DFT results

Compound & Space group & Method & Remark & Result \\
\hline
tungsten molybdenum sulfide (WMo$_{3}$S$_{8}$) & P-6m2, No. 187 & PBE+D3(BJ) & - & formation energy from the elements -0.99 eV atom⁻¹ \\
ZrCuSn2 & P4/nmm & GGA-PBEsol & - & D(E) averaged from about 0.2 eV below to about 0.2 eV above E$_{F}$ 0.486 states/eV per atom \\
MnFe4Ni5 & P2/m & GGA-PBE & - & D(E) averaged from about 0.2 eV below to about 0.2 eV above E$_{F}$ 0.836 states/eV per atom; degree of spin polarisation around E$_{F}$ 5.11 %; highest spin magnetic moment among all atomic sites 2.541 Bohr magnetons \\
Hg2SeTe & R3m & MACE-MPA-0 (machine-learned potential) & without LO-TO splitting & highest Γ-point phonon frequency 140 cm⁻¹ \\
CoNiPAs & Pmm2 & SCAN & - & D(E) averaged from about 0.2 eV below to about 0.2 eV above E$_{F}$ 0.563 states/eV per atom \\
scandium gallium oxide (ScGa$_{3}$O$_{6}$) & Cm, No. 8 & GGA-PBEsol & - & electron band mass 0.30 mₑ \\
Sn2PtS5Se & Cm & DFT-LDA & - & computed minimum direct energy gap 1.037 eV \\
WAs & P63mc & DFT-LDA & - & D(E) averaged from about 0.2 eV below to about 0.2 eV above E$_{F}$ 0.980 states/eV per atom \\